PBE0 gives substitutional carbon on the oxygen site complexed with substitutional tantalum on the zirconium site in monoclinic ZrO2 (remark: the host may rearrange around C_O(+4)) an E_b for (C_O-Ta_Zr)^••••• formed from C_O^•••• + Ta_Zr^• (energy released on pairing) of -0.15 eV. HSE06 predicts that a missing strontium atom in Sr2Sc2(B2O5)(BO3)2 in P-1, #2 has a trap level E_t − E_v (0/1-) of 0.60 eV, a trap depth E_c − E_t (0/1-) of 5.87 eV, a trap level E_t − E_v (1-/2-) of 1.23 eV and a trap depth E_c − E_t (1-/2-) of 5.23 eV. r²SCAN with HSE06 band edges gives F on Se's site in zinc-blende BeSe in F-43m (in the growth that favours it most) an E_f(q = +1, E_F = E_VBM) of 0.38 eV, an E_f(q = -1, E_F = E_VBM) of 6.11 eV and an E_f(q = -2, E_F = E_VBM) of 10.14 eV. HSE06 predicts that the (010) surface of CdZn4Te4Se in Imm2, #44 (Te-terminated, with Zn and CdSe beneath, from the bulk band edges) has an electron affinity χ of 3.68 eV. r2SCAN predicts that the (110) surface of AgMgVO4 in Pnma, #62 (O-terminated, with O beneath) has a surface relaxation Δz of the outer O atoms (relative to the slab center, outward positive) of 0.08 Å. r2SCAN gives a self-trapped hole (STH) in SrV2O6 in C2/m, #12 (remark: The perfect crystal gains by a distortion that a defect or a carrier set off in another calculation, so it is probably unstable at 0 K, and these numbers are for the undistorted form) a trapping energy E_trap of 0.70 eV, a level energy relative to the VBM (E − E_VBM) of 1.97 eV and a lattice distortion energy of 1.22 eV. r2SCAN predicts that the (103) surface of SrMg2PtAu in I4mm, #107 (Mg-terminated, with Au beneath) has a work function φ of 3.30 eV. r2SCAN predicts that a small electron polaron in orthorhombic LaScO3 has a trapping energy E_trap of 0.14 eV, a trap level below the conduction band edge of 0.68 eV, a lattice distortion energy of 0.54 eV and a migration barrier of 0.07 eV. PBE0 predicts that B on Si's site next to Mg on Si's site in alpha-quartz SiO2 in P3221 (remark: the host may rearrange around Mg_Si(0)) has an E_b for (B_Si-Mg_Si)^× formed from B_Si^× + Mg_Si^× (energy released on pairing) of 2.95 eV and an E_b for (B_Si-Mg_Si)′ formed from B_Si′ + Mg_Si^× (energy released on pairing) of 1.59 eV. r2SCAN predicts that the (101) surface of SrRu2SiP in I4mm (ending in half a plane of Sr over Ru and Si) has a work function φ of 2.96 eV. PBE0 predicts that substitutional chlorine on the oxygen site complexed with substitutional zinc on the aluminum site in alpha-Al2O3 in R-3c, #167 (remark: at or just beyond a band edge in HSE06) has a trap level E_t − E_v (0/2-) of 8.49 eV and a trap depth E_c − E_t (0/2-) of 0.36 eV. r2SCAN predicts that a neutral missing barium atom in BaSi7N10 in Pc, #7 (under barium-rich conditions) has a ΔE_f of 8.58 eV. r²SCAN+rVV10 gives the (110) surface of PtPb3Bi in P42/mnm, #136 (Bi-terminated, with 4 Pb beneath) a mean tensile surface stress (τ_11 + τ_22)/2 of 0.8 N/m. r²SCAN+rVV10 with HSE06 band edges predicts that substitutional fluorine on the selenium site in Cd2SeS in P3m1, #156 (at the allowed chemical potentials that minimize its formation energy) has an E_f(q = +1, E_F = E_VBM) of -0.29 eV and an E_f(q = -1, E_F = E_VBM) of 2.88 eV. HSE06 gives interstitial F in Sn(PF6)F in P1 a trap level E_t − E_v (1+/1-) of 2.75 eV and a trap depth E_c − E_t (1+/1-) of 3.49 eV. r2SCAN gives the (01-12) surface of Ca2Zr7O16 in R-3, #148 (O-terminated, with O and Zr beneath) an energy of occupied surface states above the valence band maximum of 0.19 eV, a lowest empty surface level below the bottom of the conduction band of 0.27 eV and a mean tensile surface stress (τ_11 + τ_22)/2 of 0.5 N/m.